DFT results

We ran rev-vdW-DF2 on COOH(a) → CO₂(a) + H(a) on the Mo(110) facet and found that its transition-state O–H bond length for the bond being broken is 1.30 Å, its transition-state imaginary-mode wavenumber with immobile slab atoms, sign dropped is 1477 cm^-1, its net charge on the adsorbate at the saddle point (Bader partitioning) is -1.33 e and its zero-point energy contribution to the forward activation barrier is -0.20 eV.